Simulation summary

Within DFT-PBEsol, ZnNi$_3$S$_4$ (space group No. 215) is found to have a DOS near E$_F$ (about ±0.2 eV) of 0.857 states/eV per atom, a Hill-averaged shear modulus G$_H$ of 24.34 GPa, a VRH Young's modulus of 63.23 GPa, a C$_{11}$ of 90.24 GPa, a C$_{12}$ of 33.45 GPa and a C$_{44}$ of 21.96 GPa.